{"formula": "WRe3C2", "sg": "P-6m2, #187", "xc": "r²SCAN", "resistivity at 300 K of a square wire 8 nm wide in r2SCAN [μΩ cm]": 28.3}
{"formula": "L12 ScGa3", "xc": "r²SCAN", "resistivity at 300 K of a square wire 8 nm wide in r2SCAN [μΩ cm]": 25.3}
{"formula": "La2Cu3Ga5", "sg": "P4mm", "xc": "r²SCAN", "resistivity at 300 K of a square wire 8 nm wide in r2SCAN [μΩ cm]": 31.0}
{"formula": "Hf2B2N", "sg": "R-3m", "xc": "r²SCAN", "resistivity at 300 K of a square wire 8 nm wide in r2SCAN [μΩ cm]": 25.9}
{"formula": "Y4InN3", "sg": "P63/mmc, #194", "xc": "r²SCAN", "resistivity at 300 K of a square wire 8 nm wide in r2SCAN [μΩ cm]": 33.8}
{"formula": "Ti4B4CN", "sg": "R-3m, #166", "xc": "r²SCAN", "resistivity at 300 K of a square wire 8 nm wide in r2SCAN [μΩ cm]": 29.2}
{"formula": "LiAgSb", "sg": "F-43m, #216", "xc": "r²SCAN", "resistivity at 300 K of a square wire 8 nm wide in r2SCAN [μΩ cm]": 25.8}
{"formula": "CaNiBN", "sg": "P4/nmm, #129", "xc": "r²SCAN", "resistivity at 300 K of a square wire 8 nm wide in r2SCAN [μΩ cm]": 53.2}